Simulation summary

r²SCAN run on CoAg3Al3 [#160], (11-20) face, 4.3 Å thick film finished: work function φ = 4.36 eV
SevenNet-0 (machine-learned potential) run on FeRuAl6 [#31] finished: highest Γ-point phonon frequency of the simulation cell = 330.8 cm-1, E_mix (ref. FeAl3 and RuAl3, both P42/mnm) = -24.84 meV per atom
DFT-LDA run on LaYInGa [#99], (110) face, 7.8 Å thick film finished: DOS near EF (about ±0.2 eV) = 1.208 states/eV per atom
r2SCAN+D3(BJ) run on ZrTi3Te8 [#166], sheet, 1L (remark: doubtful) finished: DOS near EF (about ±0.2 eV) = 0.291 states/eV per atom
SevenNet-0 (machine-learned potential) run on TiCoCu [#129], point defect Pt_Cu, 1/8 substitution finished: substitution energy = -1.08 eV
HSE run on Sc2Ni6Si, (100) film, thickness ≈ 8 Å, indices referred to the ordered cell, Co substituted for the outermost Ni finished: computed energy band gap = 0.00 eV
DFT-LDA run on PdAl [#198], (110) face, 13.7 Å thick film (remark: doubtful: it includes the strain energy of another functional's geometry) finished: E_surf = 2.01 J m-2
r²SCAN run on Ti3Al [#194], point defect Ir_Ti, 1/18 substitution finished: substitution energy = -0.97 eV